When a 2D sheet of TlBr (in-plane εxx = εyy = +3.2%) is calculated with DFT-LDA, the ionization potential is 5.65 eV. When a 2D sheet of LuYCl₆ (in-plane εxx = εyy = +3%) is calculated with GGA-PBEsol, the ionization potential is 8.32 eV. When a 2D sheet of ordered W₀.₅Mo₀.₅Se₂ is calculated with GGA-PBEsol, the ionization potential is 5.25 eV. When a sheet of MoSTe is calculated with r2SCAN+rVV10 (remark: doubtful), the ionization potential is 4.57 eV. When a 2D sheet of BiSb₅S₉ is calculated with WC, the ionization potential is 5.87 eV. We ran GGA-PBEsol on a 2D sheet of InSe (ΔL/L0 = +2.4% along the in-plane direction orthogonal to a shortest lattice vector, other dimensions clamped) and found that its ionization potential is 5.92 eV. We ran GGA-PBE on a 2D sheet of ordered W₀.₅Mo₀.₅S₂ and found that its ionization potential is 5.82 eV. We ran rSCAN on a 2D sheet of AlBSb₂ and found that its ionization potential is 5.03 eV. When a sheet of MgI2 is calculated with GGA-PBE, the ionization potential is 6.28 eV. When a 2D sheet of GeTiO₃ is calculated with DFT-LDA, the ionization potential is 5.77 eV. When a 2D sheet of ordered Sn₀.₅Ge₀.₅Bi₂Te₄ (uniaxially strained by +2% along a shortest lattice vector, transverse dimensions unchanged) is calculated with GGA-PBEsol, the ionization potential is 5.01 eV. When a 2D sheet of ZrSe₂ (uniaxial strain εxx = -2.4%, x ∥ shortest lattice vector) is calculated with GGA-PBEsol, the ionization potential is 5.33 eV. When a 2D sheet of ordered Hf₀.₅Zr₀.₅PI₀.₅Cl₀.₅ is calculated with GGA-PBEsol, the ionization potential is 5.58 eV. When a sheet of PtO2 (-0.8% biaxial strain in its plane) is calculated with GGA-PBEsol, the ionization potential is 6.95 eV. We ran TPSS on a 2D sheet of BiAsSe₂Te (remark: doubtful) and found that its ionization potential is 5.87 eV. When a sheet of MgCaCl4 is calculated with GGA-PBE, the ionization potential is 8.21 eV. We ran r²SCAN on a sheet of CdBi2S4 and found that its ionization potential is 6.41 eV. When a 2D sheet of SnZrPtSe₆ is calculated with GGA-PBEsol, the ionization potential is 5.68 eV. We ran optB88-vdW on a sheet of Bi5SbS9 (remark: doubtful) and found that its ionization potential is 6.35 eV. When a 2D sheet of Sn₃CdO₄ is calculated with PW91 (remark: doubtful), the ionization potential is 4.54 eV. When a 2D sheet of As₂S₃ (ΔL/L0 = +2% along the in-plane direction orthogonal to a shortest lattice vector, other dimensions clamped) is calculated with PBEsol+D3, the ionization potential is 5.60 eV. We ran HSE06@PBE on a 2D sheet of HgCl₂ and found that its ionization potential is 8.64 eV. When a 2D sheet of MoSe₂ is calculated with DFT-LDA, the ionization potential is 5.58 eV. We ran DFT-LDA on a 2D sheet of PtSnZr₂Se₈ and found that its ionization potential is 5.61 eV.